| formula | space group | case | theory | remark | result |
|---|---|---|---|---|---|
| c-silicon | - | Mg_i, N_defect = 1e20 cm^-3, charge state +2, free-carrier scattering omitted | PBEsol (partly with r2SCAN force constants) + T-matrix and Boltzmann transport | the same calculation in r2SCAN missed its lab check on dopants that give free carriers | average phonon-defect scattering rate at 1 THz due to force-constant changes only 0.018 ns⁻¹; average phonon-defect scattering rate at 1.5 THz due to force-constant changes only 0.11 ns⁻¹; average phonon-defect scattering rate at 2 THz due to force-constant changes only 0.42 ns⁻¹; average phonon-defect scattering rate at 3 THz due to force-constant changes only 11 ns⁻¹; average phonon-defect scattering rate at 4 THz due to force-constant changes only 53 ns⁻¹; average phonon-defect scattering rate at 6 THz due to force-constant changes only 130 ns⁻¹ |
| zinc-blende boron phosphide | - | Cr_B, defect density 1e20 cm-3, +1 charge state, 2 unpaired spins, electron-phonon scattering not included | r2SCAN + T-matrix and Boltzmann transport | this method missed its lab check on dopants that give free carriers; leaves out scattering by the defect's spin or reorientation | average phonon-defect scattering rate at 1.5 THz due to force-constant changes only 0.14 ns⁻¹; average phonon-defect scattering rate at 2 THz due to force-constant changes only 0.45 ns⁻¹; average phonon-defect scattering rate at 3 THz due to force-constant changes only 2.7 ns⁻¹; average phonon-defect scattering rate at 4 THz due to force-constant changes only 12 ns⁻¹; average phonon-defect scattering rate at 6 THz due to force-constant changes only 250 ns⁻¹; average phonon-defect scattering rate at 8 THz due to force-constant changes only 160 ns⁻¹ |
| cubic diamond (carbon) | - | As_C, N_defect = 1e20 cm^-3, charge state +1, free-carrier scattering omitted | PBEsol (partly with r2SCAN force constants) + T-matrix and Boltzmann transport | the same calculation in r2SCAN missed its lab check on dopants that give free carriers; from a small supercell, whose images affect the defect strongly | average phonon-defect scattering rate at 4 THz due to force-constant changes only 0.057 ns⁻¹; average phonon-defect scattering rate at 6 THz due to force-constant changes only 0.31 ns⁻¹; average phonon-defect scattering rate at 8 THz due to force-constant changes only 1.1 ns⁻¹; average phonon-defect scattering rate at 12 THz due to force-constant changes only 7.7 ns⁻¹; average phonon-defect scattering rate at 16 THz due to force-constant changes only 58 ns⁻¹; average phonon-defect scattering rate at 24 THz due to force-constant changes only 54 ns⁻¹ |
| bixbyite In2O3 | Ia-3 | interstitial Fe, charge +2, 4 unpaired electrons, no free-carrier scattering, 1e20 defects/cm³ | HSE06 (partly with r2SCAN force constants) + T-matrix and Boltzmann transport | the same calculation in r2SCAN missed its lab check on dopants that give free carriers; the defect's scattering is probably a little low; leaves out scattering by the defect's spin or reorientation; rough, as an atom is too loosely held to be harmonic; rough, as it relaxed to another structure than r2SCAN's; that move may be an artifact of one k-point | average phonon-defect scattering rate at 0.5 THz due to force-constant changes only 0.31 ns⁻¹; average phonon-defect scattering rate at 1 THz due to force-constant changes only 6.9 ns⁻¹; average phonon-defect scattering rate at 1.5 THz due to force-constant changes only 140 ns⁻¹; average phonon-defect scattering rate at 2 THz due to force-constant changes only 170 ns⁻¹; average phonon-defect scattering rate at 3 THz due to force-constant changes only 130 ns⁻¹; average phonon-defect scattering rate at 4 THz due to force-constant changes only 120 ns⁻¹ |